Simulation summary

crystal  space group  theory  result
Cu3TaO4  C2/c  DFT (r2SCAN)  calculated band gap 0.59 eV
KC$_{12}$(PF$_6$)  P$\bar{1}$, #2  r²SCAN+rVV10  net magnetic moment 0.00 μB/atom
La$_3$NiBSe$_7$  P6$_3$, #173  hybrid DFT (HSE06)  calculated least direct gap 2.23 eV
La12TiCo6  Cm  DFT (r2SCAN)  formation energy 0.06 eV/atom